Task: estimate the HSE06 on r2SCAN geometries result for a Zn atom (neighbours O at 1.84, 1.90 and 1.98 Å; nearest metal Ga at 2.68 Å; 2.21 Å from the defect) at an O vacancy (charge +1; the missing O was bonded to 2 Ga and 2 Zn; nearest metals Ga at 1.8 Å, Zn at 2.2 Å, Zn at 2.4 Å, Ga at 3.0 Å and Zn at 3.1 Å) in amorphous In-Ga-Zn oxide (In:Ga:Zn = 1:3:6) (remark: not checked against measurements; a learned potential made the glass; it may ionize in a larger cell; the isotropic part lacks core polarization; this form is never the stable one in HSE06).
Answer: contact hyperfine coupling to the Zn-67 nucleus 23.5 MHz, principal ⁶⁷Zn HFCC (smallest in magnitude) 17.8 MHz, ⁶⁷Zn hyperfine tensor eigenvalue of second-largest magnitude 19.5 MHz and ⁶⁷Zn hyperfine coupling Azz (largest-magnitude principal value) 33.0 MHz

Task: estimate the LAK on r2SCAN geometries result for a Zn atom (neighbours O at 1.92, 1.94 and 1.95 Å; nearest metal Ga at 2.89 Å; 1.7 Å from the defect) at an O vacancy (charge +1; the missing O was bonded to 2 Ga and 1 Zn; nearest metals Ga at 1.6 Å, Zn at 1.7 Å, Ga at 2.1 Å, Zn at 3.6 Å and Zn at 3.6 Å) in amorphous InGaZnO4 cooled from the melt at 3 K/ps (remark: not checked against measurements; a learned potential made the glass; the isotropic part lacks core polarization; this form is never the stable one in HSE06).
Answer: contact hyperfine coupling to the Zn-67 nucleus 118 MHz, principal ⁶⁷Zn HFCC (smallest in magnitude) 108 MHz, ⁶⁷Zn hyperfine tensor eigenvalue of second-largest magnitude 110 MHz and ⁶⁷Zn hyperfine coupling Azz (largest-magnitude principal value) 135 MHz

Q: What does LAK on r2SCAN geometries give for a Zn atom (neighbours O at 1.92, 1.98 and 2.02 Å; H at 1.72 Å; nearest metal Ga at 2.96 Å; 1.72 Å from the defect) at an O vacancy holding one H (charge 0; as H on metal; the missing O was bonded to 1 Ga and 3 Zn; nearest metals Ga at 1.7 Å, Zn at 2.0 Å, Zn at 2.0 Å, Zn at 2.2 Å and Zn at 3.1 Å) in non-crystalline Ga-Zn oxide of metal composition Ga:Zn = 1:5 (remark: not checked against measurements; a learned potential made the glass; the isotropic part lacks core polarization; this form is never the stable one in HSE06)?
A: The contact hyperfine coupling to the Zn-67 nucleus is 9.6 MHz, the principal ⁶⁷Zn HFCC (smallest in magnitude) is 7.8 MHz, the ⁶⁷Zn hyperfine tensor eigenvalue of second-largest magnitude is 8.6 MHz and the ⁶⁷Zn hyperfine coupling Azz (largest-magnitude principal value) is 12.4 MHz.